Calculated properties

Within r²SCAN, ScCrB₂O₆ (space group #148) is found to have a maximum spin magnetic moment on a single atom of 2.910 μB.

NbMoV₂Se₈ (space group #47) was studied in r²SCAN (remark: doubtful), where its maximum spin magnetic moment on a single atom equals 1.724 μB.